First-principles data

## amorphous oxide with a metal composition of In:Ga:Zn = 1:2:1, In atom (neighbours O at 2.07, 2.11, 2.13, 2.17 and 2.23 Å; nearest metal Ga at 3.09 Å; 5.04 Å from the defect) at an O vacancy holding one H (charge 0; as H on metal; the missing O was bonded to 3 In and 1 Ga; nearest metals Ga at 2.2 Å, In at 2.4 Å, In at 2.5 Å, In at 2.6 Å and Zn at 3.1 Å)
r²SCAN results
remark: not checked against measurements; a learned potential made the glass; it may ionize in a larger cell; this method's Ga and In couplings were 30 to 70% too small in two measured radicals; the isotropic part lacks core polarization; this form is never the stable one in HSE06
isotropic part of the ¹¹⁵In hyperfine tensor: 101 MHz
¹¹⁵In hyperfine coupling tensor principal component (smallest in magnitude): 101 MHz
¹¹⁵In hyperfine coupling tensor principal component (intermediate in magnitude): 101 MHz
principal value of A(¹¹⁵In) with the largest magnitude: 102 MHz

## Cr–Cs pair (neutral atoms, isolated), lowest electronic state found, relative to the separate atoms
scalar-relativistic ωB97M-V results
remark: not checked against measurements
E$_{int}$ at R = 0.3 Å: 8238.1 eV
E$_{int}$ at R = 0.35 Å: 5573.3 eV
E$_{int}$ at R = 0.4 Å: 3929.4 eV
E$_{int}$ at R = 0.45 Å: 2834.2 eV
E$_{int}$ at R = 0.5 Å: 2047.7 eV
E$_{int}$ at R = 0.6 Å: 1108.5 eV

## Ca-doped t-Hf$_{0.5}$Zr$_{0.5}$O$_2$ (P42/nmc) with 3.12% cation substitution, 1.56% charge-compensating and 3.12% uncompensated O vacancies per O site, stress-free, one quasi-random Zr16Hf15CaO61 cell
HSE06 results
remark: not checked against measurements; the tetragonal cell is distorted, and is tetragonal only on average
direction-averaged optical permittivity: 4.86

## β-Si$_3$N$_4$ (space group P6$_3$/m, hexagonal), Ga$_{\mathrm{Si}}$, charge 0, spin 1/2, about Cs symmetry, nucleus: N with 3 Si at 1.74 to 1.76 Å, 2.82 Å from the atom with the most spin, mean of 2 alike
HSE06 results
p-orbital spin population in the atom's PAW sphere: 0.074 electrons